Simulation summary

Within PBEsol ΔSCF on r2SCAN+rVV10 geometries, a C atom (in C3H8O3V; bonded to 3 H and C; one of 2 alike) of the adsorbed product of the step O-VO(OiPr)2* + H2O → O-VO(OH)(OiPr)* + iPrOH (earlier: VO(OiPr)3 binds at O-H and loses OiPr as iPrOH) on (101) surface of α-cristobalite SiO2 with a single-silanol density of 4.9 nm⁻² (coverage 0.61 per nm²) (remark: not checked against measurements; the product may have lower forms) is found to have a core-level C 1s binding-energy shift (relative to C bonded to 3 H and C in gaseous VO(OiPr)3) of -0.25 eV.

Within r2SCAN ΔSCF on r2SCAN+rVV10 geometries, a C atom (bonded to 3 H and Si; one of 2 alike) of intact adsorbed SiMe2Cl2 on bare Ru(0001) (coverage 0.99 per nm²) (remark: not checked against measurements; at best metastable, as a reacted form is lower; the hole is probably overscreened in this small cell) is found to have a core-level C 1s binding-energy shift (relative to C bonded to 3 H and Si in gaseous SiMe2Cl2, after adding the adsorbate-free surface's work function) of -0.72 eV and a final-state (screening) part of the C 1s shift (relative to C bonded to 3 H and Si in gaseous SiMe2Cl2, after adding the adsorbate-free surface's work function) of -2.10 eV.